Computed values

formula  symmetry  system  theory  remark  result
InZrTe2  R3m, no. 160  -  r²SCAN+rVV10  -  density 6.57 g/cm³; energy above the convex hull of competing phases 68 meV per atom; E_coh per atom 4.13 eV atom⁻¹; density of states at the Fermi energy 0.59 per eV per atom
BaNiSi  Pnma, no. 62  -  r2SCAN  -  density 5.03 g/cm³; energy above the convex hull of competing phases 6 meV per atom; E_coh per atom 4.31 eV atom⁻¹; density of states at the Fermi energy 0.64 per eV per atom
600 °C-annealed ZnSe with a ZnS content of 38% and nitrogen doping of 10^15.6 cm⁻³ (growth conditions: 600 °C, anion share 0.31, 10^0 bar hydrogen)  -  -  HSE (33% exact exchange) defect energies in mass action  hydrogen from H2 or its compound with the anion, whichever gives it the lower chemical potential  log10 of the hole concentration in cm⁻³ 15.55
ZrSn3S6  Pm  -  r²SCAN+rVV10  -  density 4.21 g/cm³; E_coh per atom 4.33 eV atom⁻¹
Sn in Al28Ga18In2N48 at +2% strain  -  -  HSE (32% exact exchange)  -  ΔE vs. unstrained binaries 39 meV per cation
Mo3O2S7  Amm2, no. 38  -  DD-r²SCANH with spin-orbit coupling  -  difference between the lowest direct and fundamental band gaps (E_dir − Eg) in DD-r2SCANH 0.00 eV
orthorhombic NaMnO2  -  -  r²SCAN+U  -  ΔEf -2.05 eV atom⁻¹
H-Si(O)-O-Si-Cl dimer structure at +1% strain  -  -  PBE  -  E_strain + E_steric 0.73 eV per dimer; E_ion 5.35 eV
CrAsP  C2/m, no. 12  -  r2SCAN  -  magnetization M 0.00 μ_B/atom
PtS6Cl2  P21/c  -  HSE06  -  calculated band-gap energy 2.82 eV
WS2 (dopant: Ta, doping density: 10^17.1/cm³, growth: 600 °C at anion share 0.3)  -  -  VASP (PBEsol)  -  log10 of the hole concentration in cm⁻³ 16.87; log₁₀(solubility/cm⁻³) 20.67; supersaturation (μ − μ_sat) -1.26 eV
CsPaO3  C2/m, no. 12  -  HSE06  -  calculated smallest valence-to-conduction band separation at the same k-point 4.99 eV
Ba3PdO  Pnma, no. 62  compare: mixture  LDA  -  volume V calculated within the local density approximation (LDA) 27.40 Å^3/atom; formation energy in the local density approximation -1.367 eV atom⁻¹
CsPt5GaP2  P4/mmm, no. 123  -  r²SCAN+rVV10  -  density 12.07 g/cm³; energy above the convex hull of competing phases -79 meV per atom; E_coh per atom 5.25 eV atom⁻¹; density of states at the Fermi energy 0.15 per eV per atom
HgNb2Te4  P3m1, no. 156  -  vdW-DF3-opt2  -  magnetization M 0.00 μ_B/atom
Rb2LiPS4  P42/nnm, no. 134  -  r²SCAN+U ΔSCF, scaled to measurement  -  predicted lowest 4f → 5d excitation energy of Eu²⁺ 2.48 eV